* Mg2Zn3S4Se in Cm, neutral S monovacancy (site 2 of 4), 30-atom supercell, elemental reference states: HSE06 energy of formation 4.08 eV
* Mg2ScPd3 in P4/mmm, neutral Mg monovacancy, 48-atom supercell, elemental reference states: HSE06 (remark: doubtful: it includes the strain energy of another functional's geometry) energy of formation 2.21 eV
* BiGaO3 in Pnma, neutral Ga vacancy, 40-atom cell, from the pure elements: PET-MAD-S 1.6 (machine-learned potential) energy of formation 6.30 eV
* HfTi3C2Si2 in Pm, neutral Ti vacancy (site 3 of 3), 32-atom cell, from the pure elements: r²SCAN energy of formation 4.29 eV
* In2AlAs3 in P-3m1, neutral As monovacancy (next to 6 In), 24-atom supercell, elemental reference states: LDA (remark: doubtful: it includes the strain energy of another functional's geometry) energy of formation 0.49 eV
* In3Se2S in C2/m, neutral S on the Se site (site 2 of 2), 36-atom supercell, elemental reference states: r2SCAN+D3(BJ) energy of formation -0.21 eV
* CaAg2Zn9 in C2/m, neutral Zn monovacancy (site 2 of 3), 36-atom supercell, elemental reference states: r²SCAN energy of formation 0.74 eV
* Hf2Co3Si4 in P2_1/c, neutral Co monovacancy (6-fold site), 36-atom supercell, elemental reference states: PBEsol energy of formation 2.14 eV
* Ti4Nb3N7 in C2/m, neutral N vacancy (site 2 of 4), 42-atom cell, from the pure elements: r²SCAN energy of formation 2.45 eV
* BaRh2Si9 in P-1, neutral H interstitial defect, 48-atom supercell, elemental reference states: r²SCAN energy of formation 0.59 eV
* Mo2CoNi in P4/mmm, neutral Co on the Ni site, 32-atom supercell, elemental reference states: r²SCAN energy of formation 0.45 eV
* strontium orthostannate in Pbam, neutral Sn monovacancy, 28-atom supercell, elemental reference states: LDA (remark: doubtful: it includes the strain energy of another functional's geometry) energy of formation 11.37 eV
* Ge3Si4C3 in Cm, neutral Si vacancy (next to 2 C), 30-atom cell, from the pure elements: r²SCAN (remark: doubtful: two programs disagree under PBEsol) energy of formation 0.32 eV
* K2NaInSb2 in Cmce, neutral In monovacancy, 24-atom supercell, elemental reference states: r²SCAN energy of formation 2.86 eV
* SnTeS4, neutral Te on the S site (next to 1 Sn and 2 Te) in a sheet, 36-atom supercell, elemental reference states: rev-vdW-DF2 (remark: doubtful: it includes the strain energy of another functional's geometry) energy of formation 0.43 eV
* BaRuRhP2 in I-4m2, neutral P monovacancy, 25-atom supercell, elemental reference states: SOGGA (remark: doubtful: it includes the strain energy of another functional's geometry) energy of formation 3.82 eV
* MgCuO2 in Cmme, neutral O monovacancy (6-fold site), 32-atom supercell, elemental reference states: LDA (remark: doubtful: it includes the strain energy of another functional's geometry) energy of formation 4.28 eV
* Cd4HgZn3Se8 in Cm, neutral Cd on the Zn site (site 1 of 3), 32-atom supercell, elemental reference states: PET-OMAD-S (machine-learned potential) energy of formation 0.20 eV
* Sn2Te3 in R-3m, neutral H interstitial, 35-atom cell, Sn-rich: r2SCAN+rVV10 energy of formation 0.73 eV
* ZrAu3 in Pmmn, neutral interstitial Au, 32-atom supercell, Zr-rich conditions: PET-OMAD-S (machine-learned potential) energy of formation 4.85 eV
* rhombohedral LaGaO3 in R-3c, neutral La-on-Ga antisite, 30-atom cell, from the pure elements: PBEsol energy of formation -0.07 eV
* Sc5BiSe4 in Immm, neutral Sc monovacancy (site 3 of 3), 30-atom supercell, elemental reference states: HSE06 (remark: doubtful: it includes the strain energy of another functional's geometry) energy of formation 0.14 eV
* HfTaS2Te2 in P3m1, neutral S monovacancy (next to 3 Ta), 24-atom supercell, elemental reference states: rev-vdW-DF2 (remark: doubtful: it includes the strain energy of another functional's geometry) energy of formation 3.41 eV
* MgNi4P2 in P4_2/mnm, neutral Ni monovacancy, 28-atom supercell, elemental reference states: MACE-MPA-0 (machine-learned potential) energy of formation 1.24 eV
* Pd8AuSn6 in R-3, neutral Pd monovacancy (8-fold site), 30-atom supercell, elemental reference states: r2SCAN+SOC (remark: doubtful: it includes the strain energy of another functional's geometry) energy of formation 0.98 eV
* LiTiNO in Pmmn, neutral Li on the Ti site, 32-atom supercell, elemental reference states: r²SCAN (remark: doubtful: it includes the strain energy of another functional's geometry) energy of formation 7.83 eV
* Ga6AlAsSb6 in Imm2, neutral Al on the Sb site (site 3 of 3), 28-atom supercell, elemental reference states: HSE06 (remark: doubtful: it includes the strain energy of another functional's geometry) energy of formation 2.37 eV
* GaB3N2P2 in Cm, neutral B on the Ga site (3-fold site), 32-atom supercell, elemental reference states: rev-vdW-DF2 (remark: doubtful: it includes the strain energy of another functional's geometry) energy of formation -0.36 eV
* Hf2TiS6, neutral Ti monovacancy in a sheet, 36-atom supercell, elemental reference states: SevenNet-l3i5 (machine-learned potential) energy of formation 7.74 eV
* Sc4FeRh3 in I4/mmm, neutral Sc-on-Rh antisite (site 2 of 2), 32-atom cell, from the pure elements: r2SCAN+SOC energy of formation 3.10 eV
* GeSi2C3 in Cm, neutral C monovacancy (site 3 of 3), 54-atom supercell, elemental reference states: LDA (remark: doubtful: it includes the strain energy of another functional's geometry) energy of formation 2.31 eV
* Ta2Nb9 in C2/m, neutral Nb vacancy (site 3 of 5), 33-atom cell, Nb-rich: HSE06 (remark: doubtful: it includes the strain energy of another functional's geometry) energy of formation 3.12 eV